DFT results

## short-circuited Rh(111)/wurtzite Al0.86Sc0.14N(0001)/Rh(111) capacitor, thickness 8 cation planes, cation-ordered alloy (zigzag chains of the less abundant cation), fcc-Rh strained in plane to the ferroelectric, atomically sharp interfaces, monodomain
PBEsol on r2SCAN+rVV10 geometries results
remark: the same calculation in r2SCAN+rVV10 missed its lab check; includes any change in the interface's bonding
ΔφBn on switching P from pointing toward the electrode to pointing away from it: -0.10 eV

## GaP (F-43m), Ga-site Si at the Ga core of the 90° Lomer dislocation, Burgers vector 1/2⟨110⟩, line along ⟨110⟩, glide plane (001), core structure: 5/7 ring, one defect per 15.4 Å of line
r2SCAN results
remark: this method missed its lab check in Si; includes the potential of a charged line, which depends on the cell; the crystal between the cell's cores is strongly sheared
binding energy to the dislocation (positive = attractive) at a Fermi level 0.34 eV above the VBM: 1.13 eV
binding energy to the dislocation (positive = attractive) at a Fermi level 1.14 eV above the VBM: 1.13 eV

## MoSi2(110) surface step SiICH3(a) → SiCH3(a) + I(a) (tetragonal phase, Mo/Si-terminated)
r2SCAN+rVV10//rev-vdW-DF2 results
remark: the same calculation in rev-vdW-DF2 missed its lab check; the saddle has no imaginary mode on a rigid slab
barrier height from the adsorbed reactant to the transition state: 0.02 eV

## reaction Ni(EtCp)2(g) + 1/2 [Al(N(CH3)2)3]2(g) → NiAl(s) + 2 cyclo[C(CHCH3)CHCHCHCH](g) + 3/2 HN(CH3)2(g) + 3/2 CH3NCH2(g) + H2(g)
ωB97M-V with measured sublimation enthalpies and rev-vdW-DF2's formation energy of the solid results
remark: this method missed its lab check
ΔrH(298 K): 3.95 eV

## O adsorbed on Al/Ru-terminated RuAl(110), O areal density 1.3 nm⁻², minimum-energy site
BEEF-vdW on rescaled rev-vdW-DF2 geometries results
remark: the same calculation in rev-vdW-DF2 missed its lab check on pure metals
E_ads(O) vs. H2O(g) − H2(g) (exothermic if < 0): -0.63 eV

## a-In-Ga-O (cation ratio In:Ga = 1:5), O atom (bonded to 1 In and 3 Ga; 2.82 Å from the defect) at an O vacancy holding one H (charge +1; as H on metal; the missing O was bonded to 3 Ga; nearest metals Ga at 2.0 Å, Ga at 2.1 Å, Ga at 2.2 Å, In at 3.5 Å and In at 3.7 Å)
r2SCAN results
remark: not checked against measurements; a learned potential made the glass; without the cell's charged background, about 0.2 eV higher per unit of positive charge; with the core hole its sign may differ
initial-state O 1s core-level binding energy shift relative to the O average in the defect-free film: 1.02 eV
initial-state oxygen 1s core-electron binding energy minus that of the same atom without the defect: -0.08 eV

## perovskite BaZrO3 with 1 Sc_Zr and 1 Nb_Zr substitutions in 8 formula units, lowest-energy config. found, stress = 0, SG C2/m, pseudocubic a ≤ b ≤ c
PBEsol on r2SCAN+rVV10 geometries results
remark: not checked against measurements; its symmetry isn't settled
average a-axis dynamical effective charge of niobium: 7.34 e
⟨Z*bb⟩ of Nb: 7.34 e
mean Nb Born charge Z* parallel to the c axis: 6.94 e
average a-axis dynamical effective charge of scandium: 4.77 e
⟨Z*bb⟩ of Sc: 4.77 e
mean Sc Born charge Z* parallel to the c axis: 4.69 e

## amorphous HfO2 between TiN(001) electrodes, O atom (bonded to 3 Hf at 1.99 to 2.19 Å; 2.2 Å from the defect's centre; 3.6 Å into the amorphous HfO2 from the electrode's outer plane) at interstitial F (1.7 Å into the amorphous HfO2 from the electrode's outer plane) in a stack
PBEsol ΔSCF on r2SCAN geometries results
remark: atoms' shifts narrowly missed their lab check; one small model of the interface; the stack has a lower, rebuilt form; includes a wider rearrangement of the stack; atoms move off their sites; the oxide's binding energies are probably too high
O 1s BE (vs. EF, calibrated to one measured line): 530.94 eV

## HfZrO4 (Pc), H(i)–Sr(Hf) center, polar orthorhombic phase, Hf and Zr in alternate (001) planes, charge 0, spin 1/2, about C1 symmetry, nucleus: Sr with 8 O at 2.30 to 3.03 Å and 1 H at 2.81 Å, part of the defect, 2.32 Å from the atom with the most spin
DD-PBE0 on HSE06 geometries results
remark: this charge is never the stable one; the isotropic part lacks core polarization
isotropic ⁸⁷Sr hyperfine coupling constant: -19.6 MHz
axial part (A∥ − A_iso)/2 of the ⁸⁷Sr hyperfine interaction: -7.15 MHz

## clean Al(111) + 7.3 H/nm², recoil ejection of AlH from the surface, kick away from the surface along its normal, on AlH as a whole, 2 Al-Al and 3 Al-H anchoring bonds, Al 1.58 Å below the topmost atom, 0.83 nm² cell, 0 K
r2SCAN molecular dynamics results
remark: not checked against measurements; the fragment may still share charge with the slab where its flight was stopped
estimated residual outward kinetic energy of AlH4 after escape, for a recoil energy of 3.967 eV: 0.01 eV

## luzonite-type Ga3AlAs4, point defect Si(As), ordered alloy
HSE06 results
dNN(Si–Ga) at q = 0: 2.39 Å
off-center distance of the Si dopant, charge state 0: 0.07 Å

## a-In-Zn-O (cation ratio In:Zn = 2:1), In atom (with a share of the trapped electrons; neighbours O at 2.11, 2.25, 2.31 and 2.43 Å; nearest metal In at 2.78 Å; 1.88 Å from the defect) at an O vacancy (charge 0; the missing O was bonded to 3 In; nearest metals In at 1.9 Å, In at 2.0 Å, In at 2.5 Å, Zn at 3.0 Å and Zn at 3.1 Å)
r2SCAN ΔSCF results
remark: not checked against measurements; a learned potential made the glass
In 3d core-level binding energy shift relative to the In average in the defect-free film: 0.00 eV